Computed values

1. tetragonal Y$_2$Ir$_4$Ga$_3$Ge (P$\bar{4}$m2): r²SCAN states at the Fermi level 0.47 per eV per atom
2. IrMnBr6 (No. 162): r²SCAN+U+rVV10 states at the Fermi level 0.52 per eV per atom
3. hexagonal Mn$_2$SbAs (P$\bar{6}$m2): r²SCAN states at the Fermi level 0.42 per eV per atom
4. Ti3AlO (Pm-3m): r²SCAN states at the Fermi level 0.99 per eV per atom
5. trigonal Ti$_4$CSb$_2$P (P$\bar{3}$m1): r²SCAN states at the Fermi level 0.68 per eV per atom
6. monoclinic Ni$_4$ZnSi (C2/m): r²SCAN states at the Fermi level 0.53 per eV per atom
7. Ga3Sn (Cmcm): r²SCAN states at the Fermi level 0.42 per eV per atom
8. tetragonal Sr$_2$YPt$_4$Ga$_3$ (P$\bar{4}$m2): r²SCAN states at the Fermi level 0.55 per eV per atom
9. orthorhombic Y$_3$AlN (Cmcm): r²SCAN states at the Fermi level 0.37 per eV per atom
10. monoclinic Cr$_3$O$_5$ (C2/c): r²SCAN+U states at the Fermi level 0.14 per eV per atom
11. tetragonal CrMn$_2$SbN (P4/mmm): r²SCAN states at the Fermi level 0.31 per eV per atom
12. monoclinic Tl$_7$SbH$_{12}$ (Pm): r²SCAN states at the Fermi level 0.18 per eV per atom
13. tetragonal Pd$_{12}$Sn$_3$Si (P4/mmm): r²SCAN states at the Fermi level 0.23 per eV per atom
14. MgRuAl4 (Pmma): r²SCAN states at the Fermi level 0.26 per eV per atom
15. monoclinic YNp$_5$P$_6$ (C2/m): r²SCAN states at the Fermi level 0.23 per eV per atom
16. cubic MnFeIrGa (F$\bar{4}$3m): r²SCAN states at the Fermi level 0.46 per eV per atom
17. cubic IrZn$_7$ (Fm$\bar{3}$m): r²SCAN states at the Fermi level 0.37 per eV per atom
18. tetragonal HfAuAl$_2$ (P4/mmm): r²SCAN states at the Fermi level 0.35 per eV per atom
19. orthorhombic La$_5$Pt$_2$N$_2$ (Ima2): r²SCAN+rVV10 states at the Fermi level 0.64 per eV per atom
20. monoclinic Hf$_4$CoNiP$_2$ (Pm): r²SCAN states at the Fermi level 0.52 per eV per atom
21. rhombohedral CaPdPt$_2$ (R$\bar{3}$m): r²SCAN states at the Fermi level 0.59 per eV per atom
22. orthorhombic BaAg$_2$Ga$_3$ (Cmcm): r²SCAN states at the Fermi level 0.26 per eV per atom
23. tetragonal PdPt$_2$ (I4/mmm): r²SCAN states at the Fermi level 1.55 per eV per atom
24. orthorhombic La$_4$P$_3$O$_4$ (Amm2): r²SCAN states at the Fermi level 0.069 per eV per atom